crystal & case & theory & remark & ⟨d_NN⟩ around Al [angstrom] & minimum nearest-neighbor bond length d_min of Al [angstrom] & longest first-neighbour distance around the aluminum atom [angstrom] & distance of Al from the ideal lattice position [angstrom] & average distance from the original host atom to its nearest neighbors before substitution [angstrom] & direction-averaged linear strain of the lattice at zero stress [%] \\
\hline
aluminum-doped 4H-SiC (P6_3mc) with [Al_Si] = 7.6×10²⁰ cm⁻³ (1.56% of that sublattice) & periodic array of neutral dopants, site beside 4 C (hexagonal), at the undoped r2SCAN lattice, site symmetry 3m & DFT-r2SCAN & not checked against measurements; another form is close in energy, and other methods may prefer it & 1.975 & 1.974 & 1.975 & 0.01 & 1.888 & 0.088 \\